Computed values

Task: estimate the HSE06 on r2SCAN geometries result for an In atom (bonded to 6 O; 2.82 Å from the defect) at interstitial H (charge -1; as a hydroxyl; nearest metals Ga at 2.3 Å, Zn at 2.6 Å, In at 2.8 Å, In at 2.8 Å and Zn at 2.9 Å) in amorphous InGaZnO4 of low density (5.53 g/cm³) (remark: such values missed their lab check, which had only other elements; a learned potential made the glass; it may ionize in a larger cell; metals trap two of the electrons, and in HSE06 such forms are almost never as stable as charge +1; includes a lasting rearrangement of the glass).
Answer: ¹¹⁵In C_Q -164 MHz